Simulation summary

Calculations on a single gas-phase pair of neutral Sn and Au atoms (lowest-energy electronic solution found, vs. two non-interacting atoms) with scalar-relativistic PBE0 (remark: not checked against measurements) yield a pair interaction energy at an interatomic distance of 1.5 Å of 35.57 eV, a pair interaction energy at an interatomic distance of 1.6 Å of 21.83 eV, a pair interaction energy at an interatomic distance of 1.8 Å of 7.011 eV, a pair interaction energy at an interatomic distance of 2 Å of 0.771 eV, a pair interaction energy at an interatomic distance of 2.2 Å of -1.703 eV and a pair interaction energy at an interatomic distance of 2.4 Å of -2.514 eV.

With scalar-relativistic r2SCAN, we obtain for a single gas-phase pair of neutral He and Fe atoms (lowest electronic state found, unrestricted calculation) a ⟨S^2⟩ at 2 Å separation of 6.02, a ⟨S^2⟩ at 2.2 Å separation of 6.02, a ⟨S^2⟩ at 2.4 Å separation of 6.02, a ⟨S^2⟩ at 2.6 Å separation of 6.02, a ⟨S^2⟩ at 2.8 Å separation of 6.02 and a ⟨S^2⟩ at 3 Å separation of 6.02.

Calculations on gaseous TiMeF3 (name: trifluoro(methyl)titanium) with binary-encounter-Bethe (BEB) theory on Hartree-Fock orbitals with an ωB97M-V threshold (remark: not checked against measurements; Hartree-Fock's electronic state may differ from DFT's) yield a total electron-impact ionization cross section at 12 eV of 0.0582 Å², a total electron-impact ionization cross section at 15 eV of 0.310 Å², a total electron-impact ionization cross section at 20 eV of 1.33 Å², a total electron-impact ionization cross section at 30 eV of 3.97 Å², a total electron-impact ionization cross section at 50 eV of 6.68 Å² and a total electron-impact ionization cross section at 70 eV of 7.75 Å².

With CCSD(T)//ωB97X-D3(BJ), we obtain for the gas-phase dissociation iPrCpH → C7H9 (SMILES C[CH]C1=CC=CC1) + CH3 (parent molecule: 1-isopropylcyclopentadiene) (remark: not checked against measurements) a BDE(0 K) of 2.93 eV.